Simulation summary

We ran rMS-RPBEl on Al2NP (#31) (remark: doubtful) and found that its direction-averaged hole mass mh (harmonic mean) is 0.402 m₀. We ran LDA on Zn2Cd2SeS2Te (#8) and found that its direction-averaged hole mass mh (harmonic mean) is 0.203 m₀. When Li2BaTe2 (#164) is calculated with PBEsol, the direction-averaged hole mass mh (harmonic mean) is 0.421 m₀, the Hill-averaged shear modulus GH is 17.33 GPa, the aggregate Young's modulus Y (VRH) is 43.29 GPa, the C11 is 49.21 GPa and the C12 is 14.35 GPa. When RbN3 (rubidium azide) (#166) is calculated with PBEsol (remark: doubtful), the direction-averaged hole mass mh (harmonic mean) is 2.187 m₀. We ran HSE06 on Ba2Ga2O5 (#74) (remark: doubtful) and found that its direction-averaged hole mass mh (harmonic mean) is 1.319 m₀. When K2Ca2BiAs (#99) is calculated with PBEsol (remark: doubtful), the direction-averaged hole mass mh (harmonic mean) is 1.812 m₀. When Ca6Te2S3Se (#5) is calculated with PBEsol, the direction-averaged hole mass mh (harmonic mean) is 0.412 m₀, the Hill-averaged shear modulus GH is 33.28 GPa, the aggregate Young's modulus Y (VRH) is 81.83 GPa, the Poisson's ratio (Voigt–Reuss–Hill average) is 0.230 and the polycrystalline longitudinal elastic wave velocity vl is 5.125 km s⁻¹. When Ca2HFCl2 (P-4m2) is calculated with AM05, the direction-averaged hole mass mh (harmonic mean) is 1.350 m₀. When In2GaAs2Sb (#8) is calculated with AK13 (remark: doubtful: the gap is so narrow that the bands may be inverted), the direction-averaged hole mass mh (harmonic mean) is 0.072 m₀. When ZnCdSn2P2As2 (#5) is calculated with TASK, the direction-averaged hole mass mh (harmonic mean) is 0.176 m₀. When AgLu2AsSe2 (#119) is calculated with r2SCAN, the direction-averaged hole mass mh (harmonic mean) is 0.864 m₀. When AlVO4 (aluminium vanadate) (#63) is calculated with GAM, the direction-averaged hole mass mh (harmonic mean) is 1.956 m₀.